Simulation summary

Crystal & Space group & Functional & Volume [A^3/atom] \\
\hline
Li9Sm3Hg4 & C2 & r²SCAN & 20.5 \\
Ti2MoAl & F-43m & GGA-PBE & 16.0 \\